Calculated properties

Ti5IrGa2 [I4/mmm, No. 139] was studied in MACE-MPA-0 (machine-learned potential), where its bulk modulus equals 130 GPa.